Simulation summary

1. NiPtGeO6 (P-31c): r²SCAN+U ħω_p 1.70 eV, v_F,rms 2.05 ×10⁵ m/s, figure of merit ρ_0λ 37.5 ×10⁻¹⁶ Ω m², lowest Drude plasma frequency 1.51 eV, ω_p,max 2.04 eV, product of resistivity and electron mean free path along the most favourable axis 25.7 ×10⁻¹⁶ Ω m²
2. Ni5Co4 (I4/m, no. 87): r2SCAN enthalpy of formation 0.06 eV/atom